Compound & Symmetry & Case & Functional & Remark & Result \\
\hline
protonolysis reaction GeCl3I(g) + HI(g) → GeCl2I2(g) + HCl(g) & - & - & transition-state theory with Eckart tunneling on r2SCAN-D4//ωB97X-D3(BJ) & the same calculation in ωB97M-V missed its lab check on rates & log10 of the high-pressure-limit rate constant (cm³ molecule⁻¹ s⁻¹) at 100 °C -29.6; log10 of the high-pressure-limit rate constant (cm³ molecule⁻¹ s⁻¹) at 200 °C -26.2; log10 of the high-pressure-limit rate constant (cm³ molecule⁻¹ s⁻¹) at 300 °C -23.9; log10 of the high-pressure-limit rate constant (cm³ molecule⁻¹ s⁻¹) at 400 °C -22.2 \\
γ-polytype InSe (R3m) where P occupies 3.12% of the Se sites, dopant density 5.3 × 10²⁰ cm⁻³ & - & bulk layered crystal, periodic array of neutral dopants, site beside 3 In (in its layer's lower half, along z), at the undoped r2SCAN+rVV10 lattice, site symmetry 3m, no spin-orbit coupling & TASK on r2SCAN+rVV10 geometries & not checked against measurements; another form is close in energy, and other methods may prefer it & EV − EF 0.283 eV; depth of EF below the CB edge 1.682 eV \\
thermal ALD of TiSi2 on Si/Ti-terminated C54-TiSi2(131) (axes a < b < c) from TiCpCl3, then SiCl4, then H2 & - & doses: 10 Pa for 2 s then 100 Pa for 10 s then 100 Pa for 10 s, with 5 s purges & a mean-field microkinetic model on r2SCAN+rVV10//rev-vdW-DF2 (worse than guessing on published processes) & this model missed its lab check; the model has no sink for the precursor's carbon, so any that stays limits growth; some by-products' volatility is assumed; no growth of TiSi2, with solid SiC favoured; that may be false, as this functional puts deposition too far uphill & net Si deposition per ALD cycle at 100 °C 0.00 atoms/nm²; net Ti deposition per ALD cycle at 100 °C 0.00 atoms/nm²; net Si deposition per ALD cycle at 200 °C 0.017 atoms/nm²; net Ti deposition per ALD cycle at 200 °C 0.00 atoms/nm²; net Si deposition per ALD cycle at 300 °C 0.00 atoms/nm²; net Ti deposition per ALD cycle at 300 °C 0.00 atoms/nm² \\
ordered Hf0.5Zr0.5O2 & Pc & C_O, on the O site with 2 Hf + 2 Zr neighbours at a mean 2.19 Å, and after taking an electron on the O site with 2 Hf + 2 Zr neighbours at a mean 2.19 Å, net spin 0 μB at charge +4 and 1 μB at charge +3, in a metastable form at charge +3 & r2SCAN + one-dimensional multiphonon theory with HSE06 coupling & it has rearranged away from the named sites; the carrier changes its orbital on the way; from an extrapolated curve; near or past the s-wave limit, so it only shows fast capture; such values missed their lab check badly, and real capture can be far faster & electron capture cross section by direct multiphonon emission at room temperature for the defect in charge state +4 1.5e-12 cm² \\
H_Mo defect 4.6 Å below the Mo(100) surface & - & H sits at the side of the vacancy, whose formation is included & BEEF-vdW on rescaled rev-vdW-DF2 geometries & the same calculation in rev-vdW-DF2 missed its lab check on pure metals & substitution energy of H for Mo, H from gaseous ½ H2, Mo returned to solid Mo 3.12 eV \\
TS3 for H2O2 oxidation of the Ge–Si bond in Ge(SiH3)(OH)F–SiH3, a SiGe cluster model, in aqueous solution & - & 3 further explicit waters, etchant at 1 mol/L, multistep oxidation; at this point: Ge-O forms, O-O breaks and 3 H transfers & ωB97M-V/SMD//B3LYP-D4 & - & IAO atomic charge at the Ge centre 0.53 e; IAO charge on the leaving Si 1.02 e; Wiberg index for the partially formed Ge-O bond 0.22 \\
single Pb adatom on a clean TiN(111) slab terminated by Ti & - & - & rev-vdW-DF2 & the same calculation in r2SCAN+rVV10 missed its lab check on barriers; the search for paths was incomplete; a saddle lies slightly off the traced path; the program warned about an electronic state & hopping barrier along the easiest diffusion direction 0.079 eV \\
As2Se3 & C2/m & Pb_As, on the 4i site with 3 Se neighbours at a mean 2.47 Å, with the pure elements as reservoirs & rev-vdW-DF2 with HSE06 band edges & not checked against measurements & formation energy with the Fermi level at midgap -0.47 eV; lowest-formation-energy charge state at midgap -1 e \\
*Ta(NH3)I5 → *Ta(NH2)(HI)I4 on ε-TaN(10-11) (N-terminated) & - & - & optB88-vdW//rev-vdW-DF2 & this method puts whole depositions too far uphill & energy change of the surface reaction, each species adsorbed on its own 1.36 eV \\
Si & Fd-3m & periodically ordered alloy containing 1 N_Si per 16 Si lattice sites, neutral Si15N cell of symmetry R3m, in tension along [111], other stresses relaxed & HSE06 on r2SCAN geometries & not checked against measurements; the cell distorts with no load, and only one orientation of that was followed; earlier instabilities weren't tested & ideal tensile strength estimated at the r2SCAN peak strain 18.5 GPa \\
ScF3 (bulk) & Pm-3m & etch reaction ScF3(s) + 3 Hdmae(g) → Sc(dmae)3(g) + 3 HF(g) (dmae = 2-dimethylaminoethoxide) & RPBE//r2SCAN+rVV10 & only r2SCAN+rVV10 has a lab check's verdict & overall reaction energy per removed atom 3.79 eV \\
thermal ALD of nickel films on Ni(111) from Ni(CO)4, with (CH3)3CNH2 as the second reactant & - & doses: 10 Pa for 2 s then 100 Pa for 10 s, with 5 s purges & a mean-field microkinetic model on rev-vdW-DF2 (worse than guessing on published processes) & this model missed its lab check; may miss an oxide, with no Hubbard U; the model has no sink for the precursor's carbon, so any that stays limits growth; unlimited, CVD-like growth from an endless supply of gas, with solid C favoured & net Ni deposition per ALD cycle at 100 °C 3.4 atoms/nm²; net Ni deposition per ALD cycle at 200 °C 180 atoms/nm²; net Ni deposition per ALD cycle at 300 °C 10000 atoms/nm² \\
α-Al2O3 & - & Y_Al-Zr_Al, charge -1, spin 1, about C1 symmetry, nucleus: Al with 6 O at 1.73 to 2.05 Å, 3.64 Å from the atom with the most spin & HSE06 & the isotropic part lacks core polarization & ²⁷Al Fermi contact coupling A_iso 9.87 MHz; ²⁷Al anisotropic hyperfine constant b (A∥ = a + 2b) 0.68 MHz \\
gas-phase product complex Al(N(CH3)2)2(PH2)·HN(CH3)2 from the protonolysis Al(N(CH3)2)3 + PH3 & - & singlet & ωB97X-D3(BJ) & - & H-N bond distance (bond that forms during the reaction) 1.02 Å; MBO(H–N) for the bond formed during the reaction 0.94 \\
gas-phase SiH3N(CH3)2 + CH3CH2OH ⟶ SiH2(N(CH3)2)(OCH2CH3) + H2 & - & - & transition-state theory with Eckart tunneling on r2SCAN-D4//ωB97X-D3(BJ) & the same calculation in ωB97M-V missed its lab check on rates & log10 of the high-pressure-limit rate constant (cm³ molecule⁻¹ s⁻¹) at 100 °C -28.3; log10 of the high-pressure-limit rate constant (cm³ molecule⁻¹ s⁻¹) at 200 °C -25.6; log10 of the high-pressure-limit rate constant (cm³ molecule⁻¹ s⁻¹) at 300 °C -23.9; log10 of the high-pressure-limit rate constant (cm³ molecule⁻¹ s⁻¹) at 400 °C -22.6 \\
hydroxylated rutile SnO2(110), with 4.7 terminal OH and 4.7 bridging OH per nm² & - & reaction OH* + N2H4 → NHNH2* + H2O (surface group's replacement), 1.29 nm² cell & transition-state theory on rev-vdW-DF2//r2SCAN+rVV10 & not checked against measurements; a spin crossing wasn't calculated; charge probably enters the slab's conduction band, so it's sensitive to the k-mesh and method; sensitive to the slab's thickness & log10 k_ads→TS (k in s⁻¹) at 300 °C 7.4; log10 k_ads→TS (k in s⁻¹) at 400 °C 8.3 \\
Ga-Zn-O in the amorphous phase (Ga:Zn at. ratio 5:1) & - & O atom (bonded to 3 Ga and 1 Zn at 1.88 to 2.20 Å), defect-free, quenched sample 4 & LAK on r2SCAN geometries & such values missed their lab check; a learned potential made the glass & ¹⁷O NMR quadrupolar coupling parameter C_Q 4.04 MHz \\
clean Ge(111) 2×2 surface with Ge adatoms & - & reaction GeH3Cl(g) → GeH3* + Cl* (dissociative adsorption; GeH3 goes to the Ge rest atom and Cl to the Ge adatom) at an adatom and the nearest rest atom (bare Ge and bare Ge), 1.66 nm² cell & r2SCAN+rVV10 & - & ΔE_ZPE of the intrinsic activation barrier (adsorbed state → TS) 0.00 eV; zero-point vibrational energy (ZPVE) correction to the TS energy, relative to the separated reactants 0.01 eV; zero-point vibrational contribution to ΔE_ads in the pre-reaction state 0.01 eV; zero-point correction to ΔE_rxn, from the separated reactants to the product 0.01 eV \\
TiAl & P4/mmm & freestanding (111) thin film (t = 2.31 nm), indices of the four-atom cell, 10 atomic layers & r²SCAN & magnetic here, unlike the bulk, perhaps spuriously & relaxed interlayer distance between layers 1 and 2 from the top 2.308 Å; relaxed interlayer distance between layers 2 and 3 from the top 2.317 Å; relaxed interlayer distance between layers 3 and 4 from the top 2.311 Å \\
In2O3(111) (bixbyite, clean surface) & - & C atom (bonded to 3 H and C) of intact adsorbed acetic acid, coverage 0.56 per nm² & r2SCAN on r2SCAN+rVV10 geometries & at best metastable, as a reacted form is lower & Bader charge on C in the ground state 0.04 e; final-state Bader charge of C, including the core-hole charge -1.09 e; core-hole-induced increase in the adsorbate's Bader electron count (overestimates CT) 0.21 \\
Ru & Fm-3m & in shear on (001) along [100], other stresses relaxed & r²SCAN & - & initial shear modulus 256 GPa \\
monoclinic ZrO2 & P2_1/c & Al_Zr-N_O, charge +3, at a 3-fold site of O, C1 symmetry & PBEsol at r2SCAN's lattice & - & length of the shortest N–O bond at the defect center in a supercell of 72 lattice sites with single-k-point sampling 1.305 Å; mean Al–O distance over 3 neighbors of the defect Al atom in a 72-site cell with one k-point 1.855 Å \\
4H-SiC & P6_3mc & defect pair of a vanadium dopant on a Si site and an interstitial F atom, 4H polytype, charge +1, spin 1/2, on the quasi-cubic site of Si, about C1 symmetry, nucleus: V with 1 F at 1.85 Å, 4 C at 1.91 to 2.14 Å and 3 Si at 2.52 to 2.57 Å, part of the defect and with the most spin & PBEsol on HSE06 geometries & not checked against measurements; the sign means little, as η is near 1 & eQV_zz/h (⁵¹V) -3.33 MHz \\
MoSi2 & I4/mmm & Hf_Si & RPBE on r2SCAN geometries & not checked against measurements; may not be converged with the cell's size & Hf impurity formation energy, referenced to bulk Hf and bulk Si 1.70 eV \\
ordered Ga0.875Al0.125As & F-43m & Sn_Al, an ordered alloy, in the growth that favours it most, with chemical potentials relative to the elements of 0 eV for Sn and -1.1 eV for Al & r2SCAN with HSE06 band edges + a hydrogenic model with r2SCAN's band mass & not checked against measurements & formation energy E_f of the defect with charge 0 for a Fermi level at the top of the valence band 0.97 eV \\
HCOOH on hydroxylated β-Ga2O3(010) (5.8 terminal and 5.8 bridging OH per nm²) & - & coverage 0.73 per nm², intact & RPBE-D3//r2SCAN+rVV10 & not checked against measurements; partly dissociated, with a bond stretched by over 18%; at best metastable, as a reacted form is lower in r2SCAN+rVV10 & adsorption energy, negative when adsorption is favourable -0.92 eV \\
hexagonal BN & - & B_N-Be_B, at the measured lattice, charge 0, spin 1/2, about Cs symmetry, nucleus: B with 2 N at 1.41 to 1.47 Å and 1 B at 1.59 Å, 1.59 Å from the atom with the most spin, mean of 2 alike & r2SCAN on HSE06 geometries & in a test radical the isotropic part was over 25% off the all-electron value & isotropic hyperfine parameter a for ¹¹B -23.9 MHz; ¹¹B anisotropic hyperfine constant b (A∥ = a + 2b) 3.33 MHz \\
aminated m-HfO2(001) bearing 3.8 μ-NH2 and 3.8 μ-OH per nm² & - & recoil ejection of O from the surface, kick along the outward normal to the O atom, which has 2 O-Hf bonds to the surface and lies 1.25 Å below the highest atom, 1.06 nm² cell at 0 K, one trajectory after a recoil of 11.03 eV & r2SCAN molecular dynamics & - & instantaneous restoring force experienced by O at time 55.24 fs 0.58 eV/Å; instantaneous restoring force experienced by O at time 67.24 fs 0.37 eV/Å \\
low quartz (SiO2) & - & Hf_Si-N_O, in its lowest form at each charge & r²SCAN & its two charges lie on unlike sites or axes; not checked against measurements & double donor level (2+/+) above Ev 0.47 eV \\
gas-phase oxidative addition Pt(acac)2 + CH3CH2I → Pt(C2H5)(acac)2I & - & acac: acetylacetonate & ωB97X-D3(BJ) & - & atomic charge of Pt in the first reactant from Hirshfeld population analysis 0.34 e; r(C-I) for the reacting bond of reactant 2 2.13 Å; C–I Mayer bond order in the second reactant (reacting bond) 1.03; second reactant's Hirshfeld charge on the reaction-site carbon atom -0.08 e \\
missing oxygen atom near the interface of o-HfO2(100) on a-SiO2 & - & 5.9 Å into the amorphous SiO2 from interface 2, at a site bonded to 2 Si, Fermi level at the VBM of orthorhombic HfO2, against O2 molecules & HSE06 & one site in one model; not checked against measurements & formation energy (q = +2) 1.96 eV; formation energy (q = +1) 4.31 eV; formation energy (q = 0) 5.02 eV \\
RhAl & Pm-3m & dissolved Fe, rich limits set by the pure elements or spontaneous vacancies, ignoring other compounds & r²SCAN & this method missed its lab check & equilibrium activation energy Q for diffusion via Al vacancies in the Rh-rich limit, measured from its lowest-energy site 2.60 eV; Q (V_Al mechanism, equilibrium, Al-rich, from the most stable site) 5.99 eV \\